* β-Si3N4 (P63/m), C on N's site next to P on Si's site, charge -1, spin 1/2, on the N site with 3 Si at a mean 1.74 Å, about Cs symmetry: PBEsol on HSE06 geometries (remark: this charge is never the stable one) total net spin on carbon atoms 0.03 electrons, total net spin on nitrogen atoms 0.42 electrons, total net spin on phosphorus atoms 0.36 electrons, total net spin on silicon atoms 0.20 electrons
* TiPdSi (#62), r2SCAN structure, axes b < a < c: HSE06 + Boltzmann transport with a constant mean free path (remark: the same calculation in r2SCAN missed its lab check) Hall carrier density at 295 K from the absolute value of the average Hall coefficient 0.0854 ×10²² cm⁻³, Hall-effect mobility at 295 K per nm of carrier mean free path 5.51 cm²/(V s)
* formation of SiCl3* and I* from adsorbed SiCl3I on (010)-oriented ScSi with Sc/Si surface termination (Miller indices for c < a < b): r²SCAN+rVV10//rev-vdW-DF2 (remark: the same calculation in rev-vdW-DF2 missed its lab check; it probably has a faster way to split; no saddle, as the path falls straight to the products; a reactant or product has no intact minimum) E_max(proposed path) − E(gas-phase reactant) -3.33 eV
* gas-phase reaction Hf(NMe2)3(StBu) → Hf(NMe2)3 + StBu: a collision-limit estimate on r²SCAN-D4//PBE0-D3(BJ) (remark: not checked against measurements) upper-limit estimate of log10(k_∞ / s⁻¹) at T = 200 °C -22.7, upper-limit estimate of log10(k_∞ / s⁻¹) at T = 300 °C -15.3, upper-limit estimate of log10(k_∞ / s⁻¹) at T = 400 °C -10.0
* Mo(110)-(2×1) with 0.5 ML of O in threefold hollow sites, N atom (in C2H6N; bonded to 2 C, and to 2 Mo of the surface) of reacted Hf(NMe2)4 (split into C6H18HfN3 (on Mo and O) and C2H6N (on Mo)), coverage 0.89 per nm²: r²SCAN+rVV10 (remark: other products may be lower) N-C bond length (min) 1.46 angstrom, longest N-C bond distance 1.47 angstrom, minimum adsorbate–substrate bond length d(N–Mo) 2.14 angstrom, maximum bond length r_max(N–Mo_surf) 2.21 angstrom, height z (z = 0 at the top heavy atom of the adsorbate-free surface) 0.7 angstrom
* the reactant complex of the gas-phase reaction Al(CH3)3 + SiH3OSiOSiH3 → Al(Si(CH3)(OSiH3)2)(CH3)2, singlet; second reactant: a molecular model of a twofold Si, which is a silylene; surface modeled: silica: PBE0-D3(BJ)//ωB97X-D3(BJ) (remark: not checked against measurements) enthalpy relative to the separated reactants at 298 K -68.7 kJ/mol
* hydrogen-occupied oxygen vacancy (one H) in a-In-Ga-Zn-O, metal atomic ratio In:Ga:Zn = 3:1:2, mean over sites: HISS + transition-state theory with r²SCAN prefactors (remark: a learned potential made the glass; not checked against measurements; in r2SCAN it would probably ionise first at some sites) log10(k/s⁻¹) of the lowest-barrier metal-to-metal H hop at 100 °C, q = +1 -9.1, log10(k/s⁻¹) of the lowest-barrier metal-to-metal H hop at 250 °C, q = +1 -2.9, log10(k/s⁻¹) of the lowest-barrier metal-to-metal H hop at 400 °C, q = +1 0.6
* clean Si(001)-(2×1) apart from the reaction site, reaction SiCl2* → SiCl* + Cl* (decomposition of an adsorbed fragment; the group's Cl moves to a surface Si atom that is two bonds from its site) bridging the two atoms of one dimer (Si and Si), 2.36 nm² cell: r²SCAN+rVV10 (remark: a state with two lone dangling bonds may have a lower, spin-polarized form) ΔZPE of reaction -0.01 eV